Computed values

Ti2Ru3Ga (P-3m1), neutral Ti-on-Ga antisite, 36-atom cell, from the pure elements / PET-MAD-S 1.6 (machine-learned potential) / E_f -0.33 eV
Y6ScAlN8 (P2/m, monoclinic), neutral V_N (site 1 of 4), 32-site supercell, all Δμ = 0 relative to the elemental phases / HSE (remark: doubtful: it includes the strain energy of another functional's geometry) / E_f 2.93 eV
Ni8CuSn2Sb (Cm, monoclinic), neutral Sb_Cu, 48-site supercell, all Δμ = 0 relative to the elemental phases / MACE-MPA-0 (machine-learned potential) / E_f 1.00 eV
In3Ga3P2Sb4 (Cm, monoclinic), neutral Sb_Ga (next to 2 P and 2 Sb), 36-site supercell, all Δμ = 0 relative to the elemental phases / GGA-PBEsol / E_f 0.93 eV
InAl2NP2 (Imm2, orthorhombic), neutral V_In, 30-site supercell, all Δμ = 0 relative to the elemental phases / GGA-PBEsol (remark: doubtful) / E_f 4.21 eV
Rh2AsBi (P2_1/c, monoclinic), neutral V_Bi, 32-site supercell, all Δμ = 0 relative to the elemental phases / HSE (remark: doubtful: it includes the strain energy of another functional's geometry) / E_f 2.10 eV
TaW4MoN6 (P-6m2, hexagonal), neutral V_N (next to 3 Mo and 3 W), 48-site supercell, all Δμ = 0 relative to the elemental phases / rMS-RPBEl (remark: doubtful: it includes the strain energy of another functional's geometry) / E_f -0.48 eV
Pb4SnS4Se (C2/m, monoclinic), neutral H_i, 30-site supercell, all Δμ = 0 relative to the elemental phases / r2SCAN+rVV10 / E_f 1.56 eV